r2SCAN+rVV10 predicts that the reaction Si-N + H2S → Si-SH + H-N of one molecule with one Si-N bond in amorphous SiOCN with 11% H (modelled as Si40O40N18C10H14) (at one 1.81 Å bond picked as typical, with the attacked Si bonded to 2 O and 2 N, and the leaving N to 3 Si at angles of 106° and 127° to the bond, at the transition state) (remark: the glass is a bond-switching model) has an imaginary normal-mode frequency with the remainder of the glass matrix immobilized of 132 cm-1, a distance of the departing nitrogen atom from the attacked silicon atom of 2.12 Å, an internuclear distance r between the attacked silicon and the sulfur of the attacking molecule of 2.70 Å, a S(molecule)–H(transferred) distance of 1.66 Å and a distance between the leaving N and the transferred H of 1.19 Å. r2SCAN+rVV10 gives the reaction Zn-O + H2 → Zn-H + H-O of one molecule with one Zn-O bond in ZnSnO₃ in the amorphous state (at one 2.07 Å bond picked as typical, with the attacked Zn bonded to 4 O, and the leaving O to 3 Zn and 1 Sn at angles of 80°, 109° and 125° to the bond, at the transition state) (remark: a learned potential made the glass; other bonds change too; reducing the cations instead may be far more favourable; a higher saddle may lie on the way) an imaginary normal-mode frequency with the remainder of the glass matrix immobilized of 359 cm-1, a distance of the departing oxygen atom from the attacked zinc atom of 2.64 Å, a distance between the attacked Zn and the attacking H of the molecule of 1.97 Å, an internuclear distance r between the attacking and transferred H atoms of the molecule of 0.90 Å and a distance between the leaving O and the transferred H of 1.33 Å. r2SCAN+rVV10 predicts that the reaction Si-O + H2 → Si-H + H-O of one molecule with one Si-O bond in amorphous ZrSiO4 (at one 1.65 Å bond picked as typical, with the attacked Si bonded to 4 O, and the leaving O to 1 Si and 2 Zr at angles of 98° and 139° to the bond, at the transition state) (remark: a learned potential made the glass; the attacked bond doesn't fully break) has an imaginary normal-mode frequency with the remainder of the glass matrix immobilized of 1040 cm-1, a distance of the departing oxygen atom from the attacked silicon atom of 1.94 Å, a distance between the attacked Si and the attacking H of the molecule of 1.63 Å, an internuclear distance r between the attacking and transferred H atoms of the molecule of 1.02 Å and a distance between the leaving O and the transferred H of 1.21 Å. r2SCAN+rVV10 predicts that the reaction La-O + CH3OH → La-OCH3 + H-O of one molecule with one La-O bond in La₂Si₂O₇ in the amorphous state (at one 2.16 Å bond picked for a low transition state and for a low product, with the attacked La bonded to 6 O, and the leaving O to 3 La at angles of 127° and 138° to the bond, at the transition state) (remark: a learned potential made the glass; other bonds change too; the attacked bond doesn't fully break) has an imaginary normal-mode frequency with the remainder of the glass matrix immobilized of 906 cm-1, a distance of the departing oxygen atom from the attacked lanthanum atom of 2.34 Å, an internuclear distance r between the attacked lanthanum and the oxygen of the attacking molecule of 2.47 Å, an O(molecule)–H(transferred) distance of 1.20 Å and a distance between the leaving O and the transferred H of 1.28 Å.